First-principles data

According to r2SCAN meta-GGA, Fe2Ga3 in P-3m1, no. 164 has a bulk elastic modulus of 108 GPa.
At the r2SCAN meta-GGA level, Si2BP in I-42d shows a bulk elastic modulus of 126 GPa.
According to r2SCAN meta-GGA, paraelectric hexagonal yttrium manganite has a bulk elastic modulus of 174 GPa.
At the r2SCAN meta-GGA level, Ca4NiCo3Si8O24 in P1 shows a bulk elastic modulus of 121 GPa.
According to DFT (PBEsol), Ti4Ni4Ge7 in I4/mmm, no. 139 has a bulk elastic modulus of 163 GPa.
According to r2SCAN+rVV10, chalcopyrite copper gallium sulfide has a bulk elastic modulus of 89 GPa. In experiments on it, the bulk modulus is 96 GPa (chalcopyrite).
According to r2SCAN meta-GGA, Ti3Pd2 in P4/mmm, no. 123 has a bulk elastic modulus of 152 GPa.
At the DFT (PBEsol) level, Sc3AlO6 in R-3, no. 148 shows a bulk elastic modulus of 189 GPa.
According to r2SCAN+rVV10, ScAsTe in P4/nmm, no. 129 has a bulk elastic modulus of 76 GPa.
According to r2SCAN meta-GGA, Tm5AsS4 in Immm, no. 71 has a bulk elastic modulus of 105 GPa.
At the r2SCAN+rVV10 level, InAlBi2 in I-42d, no. 122 shows a bulk elastic modulus of 42 GPa.
According to r2SCAN meta-GGA, CaIn in I4/mmm, no. 139 has a bulk elastic modulus of 38 GPa.